Computed values

PBEsol gives MoAs [P-6m2] (-3% uniaxial strain along [0001], other dimensions held) an electrical resistivity at 300 K of 11.9 μΩ·cm.